Calculated properties

## indium gallium zinc oxide (R3m, #160), Pb_Ga, under the most favourable growth conditions for the dopant, Δμ_Pb = -1.39 eV and Δμ_Ga = -3.76 eV relative to the elemental phases
r2SCAN with HSE06 band edges results
remark: not checked against measurements
formation energy at the VBM for charge state +1: -0.63 eV
formation energy at the VBM for charge state -1: 4.51 eV
formation energy (EF = Eg/2): 0.89 eV

## SiH2Me2 adsorbed on α-cristobalite SiO2(101) with 4.9 single silanols per nm², coverage 0.61 per nm², intact
HSE06-D3//r2SCAN+rVV10 results
remark: the same calculation in r2SCAN+rVV10 missed its lab check
adsorption energy E_ads (negative = exothermic): -0.46 eV

## reaction Ru(PhEt)(chd)* → Ru(PhEt)* + chd* on Ru(0001) precovered with 7.5 NH per nm², 1.59 nm² cell, PhEt: ethylbenzene, chd: 1,3-cyclohexadiene
rev-vdW-DF2 results
remark: this method missed its lab check on clean surfaces' barriers; DFT didn't follow the whole path
reaction barrier measured from the adsorbed reactant: 2.16 eV
energy of the activated complex relative to the reactant in the gas phase: 1.18 eV

## monoclinic hafnia (P21/c, #14), Os_Hf, total spin moment of 3 μB in the +1 charge state and 2 μB in the 0 charge state
r2SCAN results
remark: such energies were too low in their lab check
vertical emission energy for recombination of a conduction band electron with the defect in charge state +1: 1.72 eV
vertical optical transition energy for electron ionization at q = 0: 3.25 eV